cubic YAg<sub>4</sub>In (space group F-43m)
functional: optB88-vdW
theoretical band gap: 0.00 eV

rhombohedral In<sub>4</sub>P<sub>3</sub>Sb (space group R3m)
functional: HSE06
volume: 27.9 Å³/atom